Computed values

scalar-relativistic r2SCAN run on an isolated pair of neutral Mn and Te atoms, lowest electronic state found, classical scattering by the repulsive part of the potential, Mn striking Te at rest, by laboratory energy (remark: not checked against measurements) finished: nuclear stopping cross-section Sn(E) at E = 143 eV = 275 eV Å², nuclear stopping cross-section Sn(E) at E = 429 eV = 513 eV Å², nuclear stopping cross-section Sn(E) at E = 1431 eV = 895 eV Å², nuclear stopping cross-section Sn(E) at E = 4292 eV = 1410 eV Å²
HSE06 ΔSCF on r2SCAN+rVV10 geometries run on surface-hydroxylated (0001) α-Al2O3 (areal density of bridging OH = 15.3 nm⁻²), surface O atom (bonded to H and 2 Al, and to Ti of the adsorbate; donating 2 H bonds to O; level with the adsorbate-free surface's top heavy atom; one of 3 alike) beside intact adsorbed TiBr4, 0.73 nm⁻² coverage (remark: its lab check passed, but had no case like this) finished: EB(O 1s) (adsorbate-free surface E_vac = 0, calibrated to one experimental line) = 535.96 eV, EB(O 1s) − EB(substrate O 1s) = 1.80 eV
PBEsol with a finer k-mesh on r2SCAN+rVV10 geometries run on (001)-oriented polar orthorhombic Hf0.5Zr0.5O2 (space group Pca2_1) between short-circuited (0001)-oriented zirconium electrodes, abrupt monodomain MFM stack, ordered alloy of 8 cation layers, hcp Zr strained to the ferroelectric's lattice, P with respect to cubic fluorite (remark: the same calculation in HSE06 missed its lab check; the electrode is strained by up to 6.6%; an electrode reconstructed) finished: electron injection barrier at the electrode from which the polarization points away = 0.72 eV, n-type SBH (polarization into the interface) = 1.16 eV, Φp (P pointing away from the interface) = 3.32 eV, hole barrier height for polarization directed toward the interface = 2.88 eV
DFT-PBEsol run on amorphous phase of Mo48Si12C40, liquid-quenched (remark: some light atoms bonded to each other; a learned potential made the glass) finished: shortest Si–Si nearest-neighbor distance = 2.28 angstrom, smallest distance between silicon and carbon atoms = 1.81 angstrom, smallest distance between silicon and molybdenum atoms = 2.39 angstrom, shortest C–C nearest-neighbor distance = 1.34 angstrom, smallest distance between carbon and molybdenum atoms = 1.94 angstrom, shortest Mo–Mo nearest-neighbor distance = 2.47 angstrom
harmonic transition-state theory on rev-vdW-DF2 run on reaction Mo(CH2CHCH2)Cp(CO)2* → Mo(CH2CHCH2)(CO)2* + (Cp)* on Mo(110) precovered with 4.6 H per nm², slab cell with a surface area of 1.75 nm² (remark: this method missed its lab check on clean surfaces' barriers; may be too fast, as any rise to the separated fragments isn't counted; DFT didn't follow the whole path) finished: log10 of the probability of reaction per impinging gas molecule at 300 °C, provided the layer does not block it = 0.0
HSE06 on r2SCAN geometries run on crystalline InGaZnO4 (R3m) at a substitutional Hf doping level of 3.1×10²¹/cm³ (Ga-site fraction 25%), Ga/Zn layer-ordered crystal, periodic neutral dopants, pristine r2SCAN cell, no SOC (remark: not checked against measurements) finished: VBM shift upon doping, with host-core alignment = -0.148 eV, Bloch spectral weight of the VB edge = 94 %, Hf contribution to the valence band maximum = 0.7 %, host-core-aligned shift of the conduction band minimum (CBM) with doping = -0.232 eV, Bloch spectral weight of the CB edge = 95 %, Hf character at the bottom of the conduction band = 2.4 %
r2SCAN-D4/SMD//B3LYP-D4 run on aqueous cleavage of the Si-F bond of Si(SiH3)3-F (a cluster model of silicon after a halogen's etch) by water (helped by NH4⁺), 3 more waters included explicitly, 1 mol dm⁻³ etchant, proceeds directly with no adduct (remark: this method missed its lab check; the change with temperature is unreliable) finished: log₁₀(k_TST/s⁻¹) per bond (80 °C, [etchant] = 1 M) = 0.2
rev-vdW-DF2 run on α-cristobalite SiO2(101) with 4.9 single silanols per nm², band of the twist of CH2 bonded to C and Si (mixed with the rock of CH3 bonded to C; the lower in wavenumber of 2 such; one mode per cell) at the reacting site after the step O-H* + Si(nPr)Cl3 → O-Si(nPr)Cl2* + HCl, 1.6 nm² cell (remark: such values missed their lab check in r2SCAN+rVV10; the product may have lower forms) finished: vibrational frequency in the harmonic approximation = 990 1/cm
optB88-vdW//rev-vdW-DF2 run on dissociation step O2(a) → 2 O(a) over Rh(111) with an acac surface density of 1.3 nm⁻², 1.57 nm² cell, acac: acetylacetonate (remark: the same calculation in rev-vdW-DF2 missed its lab check on clean surfaces' barriers; any barrier to entering the layer is left out) finished: transition-state energy relative to the gas-phase reactant = -1.78 eV
r2SCAN+rVV10 run on freestanding (101)-oriented tetragonal Hf0.5Zr0.5O2 (P42/nmc) thin film with a thickness of 6 cation layers, indexed on a 3.6 × 3.6 × 5.2 Å cell, Hf and Zr in alternate planes, bare, doped with 1 Ge for Hf per 45 Å² cell, dopants in the outermost cation layer (remark: this method missed its lab check) finished: segregation energy from the film's middle (negative if favorable) = 0.039 eV per Ge
B2GP-PLYP-D3(BJ)//ωB97X-D3(BJ) run on reaction ZrH2Cl(g) + e⁻ → ZrHCl⁺(g) + H(g) + 2e⁻ (remark: not checked against measurements; a structure keeps a stray imaginary mode) finished: thermodynamic threshold energy at 0 K = 10.09 eV
r2SCAN+rVV10 run on a free-standing (110) film of 8 cation layers cut from polar orthorhombic (Pca21) HfO2, polar axis c, with 1 × (O replaced by 2 F) on each face per 36 Å² cell (remark: not checked against measurements) finished: avg. bond length (cation layer no. 1 from the surface, top/bottom avg.) = 2.071 angstrom, avg. bond length (cation layer no. 2 from the surface, top/bottom avg.) = 2.122 angstrom, avg. bond length (cation layer no. 3 from the surface, top/bottom avg.) = 2.125 angstrom, avg. bond length (cation layer no. 4 from the surface, top/bottom avg.) = 2.129 angstrom
scalar-relativistic LDA run on an isolated pair of neutral Zn and W atoms, lowest electronic state found, relative to the separate atoms (remark: not checked against measurements; lacks spin-orbit coupling, which matters here) finished: E_int at R = 1.6 Å = 10.65 eV, E_int at R = 1.8 Å = 4.074 eV, E_int at R = 2 Å = 0.860 eV, E_int at R = 2.2 Å = -0.513 eV, E_int at R = 2.4 Å = -0.994 eV
RPBE-D3//r2SCAN+rVV10 run on CHF3 adsorbed on Si0.5Ge0.5(100)-(2×1), with one H on each dimer atom, coverage 0.82 per nm², intact (remark: not checked against measurements; one random arrangement of the alloy) finished: adsorption energy E_ads (negative = exothermic) = -0.13 eV
scalar-relativistic r2SCAN run on Y–Rh pair (neutral atoms, isolated), lowest-energy state found, separate α and β spatial orbitals finished: Nα − Nβ at R = 0.3 Å = 2, Nα − Nβ at R = 0.45 Å = 2, Nα − Nβ at R = 0.5 Å = 2, Nα − Nβ at R = 0.6 Å = 2, Nα − Nβ at R = 0.7 Å = 2, Nα − Nβ at R = 0.8 Å = 0.00
DFT (r2SCAN) run on Hf0.5Zr0.5O2 in the polar orthorhombic Pca2_1 structure with Y replacing 12.5% and Ce replacing 6.25% of the cations, charge-balanced by vacancies on 3.12% of the O sites, fully relaxed, single Hf13Zr13Y4Ce2O62 SQS (remark: not checked against measurements; the polar phase is strongly distorted; a more distorted form of the stress-free polar phase is lower) finished: one third of the trace of the optical dielectric tensor = 4.85
r2SCAN+rVV10 run on pristine Ru(0001), pentakis(dimethylamido)tantalum adsorbed on a full inhibitor layer of acetic acid (bound by AcOH → C2H3O2* + ½ H2; 7.6 per nm²), in-plane cell area 1.57 nm² finished: minimum molecule–inhibitor H–H distance = 2.30 angstrom, Δz of the precursor's Ta from the undisturbed layer's top heavy atom, positive above it = 4.6 angstrom, net Bader charge on the adsorbed molecule = 0.01 e
r2SCAN-D4//ωB97X-D3(BJ) run on gas-phase dissociative ionization e⁻ + Se(tBu)Cl → SeCl + tBu⁺ + 2 e⁻ (remark: not checked against measurements) finished: thermodynamic threshold energy at 0 K = 9.06 eV
RPBE//r2SCAN+rVV10 run on bare MgO(100) slab, etch step *OH + *OH → *O + H2O(g) (H2O forming from OH and a neighbouring OH; once the site has reacted with 2 HF), A_cell = 1.41 nm² (remark: not checked against measurements; a higher saddle may lie on the way; the initial surface may have a lower form; the saddle covers only a later part of the step) finished: activation energy = 0.35 eV
LAK on r2SCAN geometries run on amorphous In-Zn-O with In:Zn = 1:1, O atom (bonded to 2 In and 2 Zn at 2.06 to 2.27 Å), melt-quench model no. 3, without defects (remark: such values missed their lab check; a learned potential made the glass) finished: ¹⁷O quadrupole coupling C_Q (eQV_zz/h) = 1.40 MHz
scalar-relativistic r2SCAN run on Cr–Ba pair (neutral atoms, isolated), state: lowest found, energy reference: free atoms (remark: not checked against measurements) finished: E_int at R = 0.7 Å = 643.1 eV, E_int at R = 0.8 Å = 402.0 eV, E_int at R = 0.9 Å = 252.8 eV, E_int at R = 1 Å = 158.1 eV, E_int at R = 1.1 Å = 102.0 eV, E_int at R = 1.2 Å = 67.12 eV
DFT (LDA) run on yttrium-doped wurtzite Ga0.75Sc0.25N (8.33% of cation sites), fully relaxed, single Ga32Sc12Y4N48 SQS (remark: not checked against measurements) finished: thickness-extensional coupling factor squared, k_t² = 13.1 %
HSE06 on r2SCAN+rVV10 geometries run on vacancy-compensated Sr-doped ZrO2 (monoclinic, P21/c) with 3.12% Sr on cation sites and 1.56% vacancies on O sites, εxx = εyy = -3% referred to the polar phase's (001) plane, this phase's own lowest-energy orientation, one SQS realization, Zr31SrO63 (remark: not checked against measurements) finished: relative energy (polar Pca2_1 film = 0) = -34.5 meV per formula unit
r2SCAN + transition-state theory with a kT/h prefactor run on Ga DB (As_2O back-bonded) near Al2O3/GaAs(001) with Ga termination, 0.8 Å into the GaAs from interface 1, the upper cation-terminated (001) face of GaAs against Al2O3, total charge +1, reaction: Ga-H + H on an anion → bare Ga + H2 (remark: one path at one site in one model; not checked against measurements) finished: log₁₀ of the forward reaction rate (s⁻¹) including zero-point energy at 125 °C = 5.5, log₁₀ of the forward reaction rate (s⁻¹) including zero-point energy at 400 °C = 8.7